Computed values

Compound  Case  Method  Remark  Molecular E_ads, negative for exothermic adsorption [eV]
bare Ru(0001)  tricarbonyl(trimethylenemethane)ruthenium adsorbed on a full inhibitor layer of octylphosphonic acid (bound by OctPO3H2 → PC8H18O3* + ½ H2; 5.7 per nm²), less one molecule per cell,, 1.57 nm² cell  optB88-vdW//r²SCAN+rVV10  not checked against measurements; the reference layer relaxed to a lower form  -0.84
amorphous SiO2 with 4.1 OH per nm²  HfCl4 adsorbed on a full inhibitor layer of benzoic acid (bound by PhCOOH + OH* → C7H5O2* + H2O; 3.4 per nm²), less one molecule per cell,, 1.45 nm² cell  HSE06-D3(BJ)//r²SCAN+rVV10  not checked against measurements; one patch of a glass that a learned potential made; the slab has a lower form  -1.62
clean (100)-oriented TiN surface  H2 adsorbed on a full inhibitor layer of 1-hexyne (bound by BuCCH → C6H9* + ½ H2; 5.6 per nm²), surface cell area 1.78 nm²  r²SCAN+rVV10  this method missed its lab check on layers' densities and losses  -0.34
amorphous HfO2 with 6.7 OH/nm²  SiH3Cl adsorbed, surface cell area 1.19 nm²  rev-vdW-DF2//r²SCAN+rVV10  not checked against measurements; one patch of a glass that a learned potential made  -0.51
amorphous MoO3 with 4.1 OH per nm² (a model of molybdenum's native oxide), carrying the product of O-H* + Ru(acac)3 → O-Ru(acac)2* + Hacac  H2 adsorbed, surface cell area 1.46 nm²  r²SCAN+rVV10  not checked against measurements; one patch of a glass that a learned potential made; the precursor's own reaction is doubtful  -0.07
W(110) (clean surface)  (cyclopentadienyl)tris(dimethylamido)hafnium adsorbed on a full inhibitor layer of butyltrihydroxysilane (bound by Si(nBu)(OH)3 → SiC4H11O3* + ½ H2; 5.4 per nm²), less one molecule per cell,, surface cell area 1.48 nm²  r²SCAN+rVV10  not checked against measurements; the reference layer relaxed to a lower form  -0.75
Cu(111) (clean surface)  tricarbonyl(trimethylenemethane)ruthenium adsorbed on a full inhibitor layer of 1,3-diisopropylimidazol-2-ylidene (bound by IiPr → IiPr*; 1.3 per nm²), less one molecule per cell,, surface cell area 1.48 nm²  rev-vdW-DF2//r²SCAN+rVV10  not checked against measurements  -0.50
Si(100)-(2×1), with one NH2 and one H on each dimer, and every NH2 on the same side of the row  HfCl4 adsorbed, 1.18 nm² cell  HSE06-D3(BJ)//r²SCAN+rVV10  not checked against measurements  -2.00
amorphous Si3N4 with 4.3 NH2 and 4.3 NH per 100 Å² of surface  tetrakis(dimethylamido)hafnium adsorbed on a full inhibitor layer of 1,2-ethanedithiol (bound by ethanedithiol + NH2* → C2H5S2* + NH3; 3.4 per nm²), less one molecule per cell,, surface cell area 1.16 nm²  optB88-vdW//r²SCAN+rVV10  not checked against measurements; one patch of a glass that a learned potential made; the reference layer relaxed to a lower form; the slab has a lower form  -1.17
amorphous WO3 with 4.1 OH per nm² (a model of tungsten's native oxide), carrying the product of O-H* + Mo(NMe2)4 → O-Mo(NMe2)3* + HNMe2  H2 adsorbed, surface cell area 1.46 nm²  HSE06-D3(BJ)//r²SCAN+rVV10  not checked against measurements; one patch of a glass that a learned potential made; the precursor's own reaction is doubtful  -0.10